Calculated properties

AM05 predicts that Cd3PBrI2 (Pm) has a volume of 36 Å^3/atom.
MACE-MPA-0 (machine-learned potential) gives rhombohedral magnesium zinc oxide (Mg3Zn4O7) (R3m) (+3% biaxial strain in the (0001) plane) a volume of 13 Å^3/atom.